Calculated properties

* trigonal barium strontium titanium oxide Ba2SrTi3O9 (space group #164): rigid-ion Morse (force field) bulk elastic modulus 164 GPa
* cubic GeTiO3: DFT-PBEsol formation energy from the elements -2.0 eV atom⁻¹
* tetragonal potassium tin chloride KSn2Cl5 (space group #140), P = 4 GPa: DFT-PBE (remark: without LO-TO splitting) highest-frequency Γ mode without LO–TO splitting 234 cm⁻¹
* monoclinic ordered CdS0.5Se0.5 (space group #8), biaxially strained by -0.5% in the (100) plane: PBE0 computed lowest direct band-gap energy E_dir 2.368 eV
* monoclinic yttrium scandium tantalum oxide YScTa2O8 (space group #3), +0.8% strain applied along the [010] axis: DFT-PBEsol lattice parameter a 4.944 Å, lattice parameter b 5.696 Å, unit-cell edge length c 5.176 Å, density 7.117 g/cm³, average nearest-neighbor distance ⟨dNN⟩ 1.966 Å, shortest Y–neighbor distance in the first coordination shell 2.184 Å
* orthorhombic ordered Ba0.5Ca0.5HfO3 (space group #25): DFT-PBE εs 39
* cubic strontium iron iodide Sr2FeI6 (space group #225), P = 6 GPa: DFT (LDA) atomic volume 28 Å^3/atom
* monoclinic Co-Pt-Pd-Ni compound Co2Pt2PdNi (space group #12), P = 1.5 GPa: SevenNet-0 (machine-learned potential) atomic volume 13 Å^3/atom
* VPtSe4 (space group P2/m): PBE+D3(BJ) net spin moment 0.2 μ_B/atom
* BiSbS3, 2D slab: DFT (LDA) average in-plane Young's modulus Y2D 76.09 N/m
* AgScOS (space group P3m1), on the lattice of AgInOS: DFT-PBEsol computed band gap 0.0 eV
* tetragonal strontium titanium niobium oxide Sr2TiNbO6 (space group #123), -3% strain applied along the [100] axis: SevenNet-0 (machine-learned potential) strain energy 10.29 meV per atom, uniaxial stress (tension positive) -8.766 GPa
* tetragonal hafnium zirconium niobium oxide HfZr2NbO8 (space group #115): MACE-MPA-0 (machine-learned potential) formation energy from the elements -3.3 eV atom⁻¹
* rhombohedral manganese iron silicide Mn3FeSi4 (space group #146): DFT (LDA) (remark: doubtful: it includes the strain energy of another functional's geometry) formation energy from the elements -0.6 eV atom⁻¹
* trigonal ordered Ge0.75Si0.25 (space group #156): r2SCAN+rVV10 atomic volume 22 Å^3/atom
* Al2NP (space group R3m): PET-OMAD-S (machine-learned potential) atomic volume 15 Å^3/atom
* La2MnSiO6 (space group P4/mmm): DFT-PBEsol net spin moment 0.3 μ_B/atom
* tetragonal ordered Ga0.5Al0.5N (space group #123): DFT-PBEsol frequency of the lowest Γ-point optical mode (negative values denote imaginary frequencies) 224.2 cm⁻¹
* ordered Hf0.5Ti0.5SSe, 2D slab, under an in-plane biaxial strain of +1.6%: DFT-PBEsol strain energy 4.337 meV per atom, average in-plane stress (tensile positive) 1.114 N/m
* cubic ReO3 (space group Pm-3m): PET-OMAD-S (machine-learned potential) frequency of the lowest Γ-point optical mode (negative values denote imaginary frequencies) 359.0 cm⁻¹
* monoclinic Ta-W-Mo compound Ta2W2Mo3 (space group #12): DFT-PBEsol formation energy from the elements -0.1 eV atom⁻¹
* trigonal In3P2Sb (space group #156): AM05 bulk elastic modulus 53 GPa
* orthorhombic ordered MgS0.6Se0.2Te0.2 (space group #44): DFT (LDA) average electron effective mass 0.21 mₑ
* tetragonal SrHfO3 (strontium hafnate) (space group #127): DFT-PBEsol (remark: without LO-TO splitting) highest-frequency Γ mode without LO–TO splitting 796 cm⁻¹